Ti3BN in Cmcm, #63 by DFT-PBEsol => shear modulus 127 GPa, Young's modulus 318 GPa